## ordered Ba0.8Ca0.2S (space group R-3m, #166)
r2SCAN+rVV10 results
dNN(Ca–S): 2.96 Å
dNN(Ba–S): 3.17 Å